Calculated properties

formula; space group; functional; remark; formation energy per atom [eV/atom]
cubic AgCr₄NiSe₈ (silver chromium nickel selenide); F-43m; DFT (r2SCAN); doubtful; -0.6
rhombohedral Zr₃TiFe₂Al₆ intermetallic; R3m; PET-OMat-S (machine-learned potential); -; -0.4